SiO2/Si(001) (model 2), Si atom (bonded to 3 O at 1.61 to 1.65 Å and 1 Si at 2.56 Å; 1.3 Å from the defect's centre; 1.5 Å into the amorphous SiO2 from the interface) at an O vacancy (charge 0; 0.2 Å into the amorphous SiO2 from the interface) in a stack
functional: HSE06
remark: one small model of the interface
IAO partial charge on Si in the ground state: 1.48 e

SiO2 on the polar faces of 4H-SiC (model 3), Si atom (bonded to 4 O at 1.61 to 1.62 Å; 5.6 Å into the amorphous SiO2 from the interface at the C face (000-1) of 4H-SiC) in a stack
functional: HSE06
remark: one small model of the interface
IAO partial charge on Si in the ground state: 1.86 e